Within r2SCAN, Sr3CrN3 (0001) in P63/m (7.8 Å film) (remark: doubtful: a reported test of magnetic order or of stability may not show what is said of it) is found to have a density of states within about 0.2 eV of the Fermi level of 0.273 states/eV per atom.
Within PBE, a neutral Fe self-interstitial in Cr3FeO6 in R3 (40-atom cell) is found to have a largest shift of a host atom of 0.371 Å.
Within r2SCAN, Ag5HgSn2 in Pm is found to have a formation energy of 0.06 eV/atom.
The (010) surface of NbMo2 in Fmmm (9.0 Å film) was studied in r2SCAN, where its density of states within about 0.2 eV of the Fermi level equals 0.729 states/eV per atom.
Within PBE, Zr3V in Fm-3m is found to have a net magnetic moment of 0.43 μB/atom.
Within rev-vdW-DF2, Ga2Se2Te in R-3m is found to have a density of states within about 0.2 eV of the Fermi level of 0.302 states/eV per atom.
A neutral Ni vacancy in fluorite-type NiSi2 (24-atom cell, Ni-rich) was studied in PBE, where its formation energy equals 2.28 eV.
A neutral In vacancy (next to 1 In and 3 Se) in In2SeS in R3m (28-atom cell) was studied in PBE+D3(BJ), where its mean outward shift of the defect site's first shell of neighbours equals -0.797 Å and its largest shift of a host atom equals 1.233 Å.
Within MACE-MPA-0 (machine-learned potential), Ag3Cu3In2 in Pmm2 (remark: doubtful: it relaxed to a cell whose proportions differ from the given one's by over 8%) is found to have a formation energy of 0.16 eV/atom.
ZrTaC2 (110) in P4/mmm (4.6 Å film) was studied in PBEsol, where its work function equals 3.29 eV.
Within RPBE, the (11-20) surface of MgZn3S4 in P3m1 (5.7 Å film) is found to have an electron affinity of 2.72 eV.
Within PBEsol, IrRh2Al3 in C2/m (remark: doubtful) is found to have a density of states within about 0.4 eV of the Fermi level of 0.280 states/eV per atom.
Within RPBE+D3, InAl2As3 (010) in Imm2 (6.2 Å film) (remark: doubtful: it includes the strain energy of another functional's geometry) is found to have a surface energy of 0.93 J/m2.
NiCu4Al5 in Cm was studied in MACE-MPA-0 (machine-learned potential), where its lowest optical phonon at the zone centre (negative if imaginary) equals 105.2 cm⁻¹.
AgCuAl2 (010) in Cm (8.9 Å film) was studied in PBE+D3(BJ), where its work function equals 4.35 eV.
Within non-SCC DFTB+LJ (tight binding), w-BN (11-20) in P63mc (10.2 Å film) is found to have a theoretical band gap of 4.43 eV. Experiment gives bulk BN (hexagonal, P63/mmc) a band gap of 6.5 eV (approximate).
A free-standing 2D crystal of ZrVAs2Cl2 in Pm (1 layer) was studied in MACE-MPA-0 (machine-learned potential) (remark: doubtful: it includes the strain energy of another functional's geometry), where its formation energy equals -0.80 eV/atom.
A free-standing 2D crystal of romarchite (SnO) (1 layer) was studied in PBE+D3(BJ), where its cleavage energy equals 0.54 J/m2.
LaAuAl3 (100) in I4mm (4.4 Å film) was studied in vdW-DF-cx, where its density of states within about 0.2 eV of the Fermi level equals 0.598 states/eV per atom.
Within r2SCAN, Hf substituting for Ti (site 1 of 2) in Ti2TaNbRu4 in P4/mmm (25% Hf) (remark: doubtful) is found to have a density of states within about 0.4 eV of the Fermi level of 0.766 states/eV per atom.
Within PBEsol, the (11-20) surface of CdSnSbBi in R3m (9.4 Å film) (remark: doubtful) is found to have a density of states within about 0.2 eV of the Fermi level of 0.155 states/eV per atom.
Within HSE06@PBE, SnGe2STe2 (010) in Cm (8.4 Å film) is found to have an ionization energy of 5.03 eV.
Within LDA, Sn3SeTe2 (010) in C2/m (13.1 Å film) is found to have an electron affinity of 4.28 eV.
Within r2SCAN, CoSbS (001) in P213 (11.5 Å film) is found to have a theoretical band gap of 0.32 eV. Experimentally, bulk CoSbS (Pbca) has a band gap of 0.69 eV (thermal gap from high-temperature resistivity, Arrhenius fit of resistivity).